Simulation summary

MgHf2O5 (Cmcm) / r²SCAN / strong-absorption onset (α = 10 μm⁻¹) 6.111 eV / power reflection coefficient at 589 nm 9.986 % / n(589 nm) 1.924 / k at 589 nm 0.000 / n(193 nm) 2.739 / k at 193 nm 0.439
Al₂Cl₂SSe (Pm), [010] axis strained uniaxially by -2.4% / r²SCAN+D3(BJ) / strong-absorption onset (α = 10 μm⁻¹) 5.045 eV / power reflection coefficient at 589 nm 12.29 % / n(589 nm) 2.080 / k at 589 nm 0.000 / n(193 nm) 2.813 / k at 193 nm 1.562
CaCl₆CsSb (P312), +1% isotropic strain within the (0001) plane / MGGAC / strong-absorption onset (α = 10 μm⁻¹) 4.183 eV / power reflection coefficient at 589 nm 7.676 % / n(589 nm) 1.766 / k at 589 nm 0.000 / n(193 nm) 1.990 / k at 193 nm 0.603
Pb5SiO8 (P-1) / rev-vdW-DF2 / strong-absorption onset (α = 10 μm⁻¹) 2.352 eV / power reflection coefficient at 589 nm 27.77 % / n(589 nm) 3.224 / k at 589 nm 0.116 / n(193 nm) 1.718 / k at 193 nm 1.479
As₂S₃ (P2₁/m), keeping the Sb₂S₃ lattice / r²SCAN+D4 (remark: doubtful) / strong-absorption onset (α = 10 μm⁻¹) 1.164 eV
AsCuN₂ (Fdd2), I-4 atomic arrangement / r²SCAN / strong-absorption onset (α = 10 μm⁻¹) 2.046 eV / power reflection coefficient at 589 nm 29.99 % / n(589 nm) 3.330 / k at 589 nm 0.526 / n(193 nm) 2.244 / k at 193 nm 1.407
CaLaBiZrO6 (R3), on the lattice of SrLaBiZrO6 / r²SCANh / strong-absorption onset (α = 10 μm⁻¹) 5.255 eV / power reflection coefficient at 589 nm 12.52 % / n(589 nm) 2.095 / k at 589 nm 0.000 / n(193 nm) 2.977 / k at 193 nm 0.991
AlKSe₂ (I4/mcm), +2.4% isotropic strain within the (001) plane / B3LYP / strong-absorption onset (α = 10 μm⁻¹) 5.088 eV / power reflection coefficient at 589 nm 13.33 % / n(589 nm) 2.150 / k at 589 nm 0.000 / n(193 nm) 3.052 / k at 193 nm 1.644
columbite-type O₂Sn, [001] axis strained uniaxially by +2.4% / TASK / strong-absorption onset (α = 10 μm⁻¹) 4.933 eV / power reflection coefficient at 589 nm 9.405 % / n(589 nm) 1.885 / k at 589 nm 0.000 / n(193 nm) 2.101 / k at 193 nm 0.341; vs experiment: unstrained O2Sn (P42/mnm): refractive index 1.997 (at 589 nm)
OSr₂Te (P4/nmm), at a pressure of 6 GPa / GGA-PBEsol / strong-absorption onset (α = 10 μm⁻¹) 2.913 eV / power reflection coefficient at 589 nm 21.92 % / n(589 nm) 2.758 / k at 589 nm 0.085 / n(193 nm) 1.848 / k at 193 nm 1.877
Ca₄F₄STe (Cmmm) / HSE / strong-absorption onset (α = 10 μm⁻¹) 4.037 eV / power reflection coefficient at 589 nm 12.65 % / n(589 nm) 2.104 / k at 589 nm 0.000 / n(193 nm) 2.331 / k at 193 nm 1.745
MgTe (F-43m) / r²SCAN / strong-absorption onset (α = 10 μm⁻¹) 4.066 eV / power reflection coefficient at 589 nm 17.46 % / n(589 nm) 2.436 / k at 589 nm 0.000 / n(193 nm) 2.262 / k at 193 nm 2.124